Computed values

Crystal; Case; Functional; Remark; Result
carbon at the coincidence-lattice interface of iridium (111) with the nitrogen-terminated (0001) face of WC-type TaN; 1 solute per 1.02 nm², 16:13 surface unit cell match, twist angle 13.9°, TaN strain 2.7% and 2.7%; DFT-r2SCAN; "not checked against measurements; an idealized interface, with no sites tried inside the TaN; the fracture surfaces are metastable"; fracture-surface segregation energy of an interstitial solute relative to bulk Ir, solute on the TaN side (negative if bound) -0.91 eV
H impurity at the coincidence-matched Ir(111)/Ta(110) (bcc) heterointerface; one solute per 0.77 nm² of interface, lattice-matched at 6:5 surface cells with a 19.5° twist, mismatch strain of 0.8% and -1.3% taken up by Ta; DFT-r2SCAN; "not checked against measurements; an idealized interface, with no sites tried inside the Ta; the conductor would break within itself first"; fracture-surface segregation energy of an interstitial solute relative to bulk Ir, solute on the Ir side (negative if bound) -1.64 eV